Simulation summary

Li2O11P2V2 [No. 18] | r2SCAN | conduction-band effective mass 2.60 m_0